DFT results

Compound & System & Theory & Remark & Bader charge of O (ground state) [e] & Bader charge of O (with the core hole, counting its charge) [e] & Adsorbate's gain of Bader electrons with the core hole (which overstates the charge transfer) \\
\hline
clean (001) face of HfO$_{2}$ in the monoclinic phase & O atom (bonded to C, and to 2 Hf of the surface) of intact adsorbed hexafluoroacetylacetone (enol), 0.95 nm⁻² coverage & r²SCAN on r²SCAN+rVV10 geometries & the surface is metastable, as it has a lower form; at best metastable, as a reacted form is lower; a bond of the surface opens & -1.27 & -0.75 & 0.25 \\